We ran DFT-PBE on Zn2SeS (#115) and found that its energy of mixing from ZnSe and ZnS in the F-43m structure is 10.30 meV/atom.